Simulation summary

PBEsol predicts that In3GaP2As2 in Pm has an a of 7.195 Å, a b of 4.149 Å, a length of lattice vector c of 7.219 Å, a calculated density of 5.114 g/cc, an average distance from each atom to its closest neighbor of 2.502 Å and an angle between the a and c axes of the conventional cell of 109.4 deg. PBEsol gives L10 NiFe in P4/mmm (at 10 GPa) an a of 2.429 Å, a length of lattice vector c of 3.495 Å, a calculated density of 9.227 g/cc, an average distance from each atom to its closest neighbor of 2.429 Å, a minimum first-shell coordination distance d_min of Ni of 2.429 Å and a longest center-to-vertex distance in the Ni coordination polyhedron of 2.450 Å. In the lab, NiFe (tetrataenite, P4/mmm) at ambient pressure shows a = 2.533, c = 3.582 Å (X-ray diffraction) and a density of 8.275 g/cm³ (calculated from cell). PBEsol predicts that Cd3Zn3S5Se in P3m1 ([11-20] axis strained uniaxially by +3%) has an a of 3.967 Å, a length of lattice vector c of 19.55 Å, a calculated density of 4.714 g/cc, an average distance from each atom to its closest neighbor of 2.382 Å, a minimum first-shell coordination distance d_min of Zn of 2.308 Å and a longest center-to-vertex distance in the Zn coordination polyhedron of 2.459 Å. PBEsol gives a free-standing 2D crystal of SnO an a of 3.329 Å, a b of 3.848 Å, an average distance from each atom to its closest neighbor of 2.122 Å and a geometric thickness (center to center of the outermost atoms) of 2.656 Å. PBEsol gives Pb2HfSnO6 in I4mm (at 4 GPa) an a of 5.752 Å, a length of lattice vector c of 8.197 Å, a calculated density of 9.890 g/cc, an average distance from each atom to its closest neighbor of 2.124 Å, a minimum first-shell coordination distance d_min of O of 1.988 Å and a longest center-to-vertex distance in the O coordination polyhedron of 2.125 Å. LDA predicts that a free-standing 2D crystal of MoTe2 has an a of 3.455 Å, an average distance from each atom to its closest neighbor of 2.681 Å, a geometric thickness (center to center of the outermost atoms) of 3.583 Å, a minimum first-shell coordination distance d_min of Te of 2.681 Å and a longest center-to-vertex distance in the Te coordination polyhedron of 2.681 Å. PBEsol gives Pb2FeNbO6 in Fm-3m (spin-polarized, FM) an a of 7.791 Å, a calculated density of 9.259 g/cc and an average distance from each atom to its closest neighbor of 2.085 Å. In the lab, PbNb0.5Fe0.5O3 (alloy, rhombohedral perovskite, R3m) shows a density of 8.47 g/cm³ (ceramic, 298 K, X-ray density, X-ray diffraction). PBEsol gives Cd2AsCl in R3m an a of 4.416 Å, a length of lattice vector c of 20.45 Å, a calculated density of 4.836 g/cc and an average distance from each atom to its closest neighbor of 2.596 Å.